DFT results

Compound	Space group	Theory	Result
Ra2OSe	No. 129	DFT-r2SCAN	valence-band-edge weight projected onto oxygen p orbitals 33 %
CoF4	I4/m	r2SCAN+U	computed direct gap Eg^dir 1.54 eV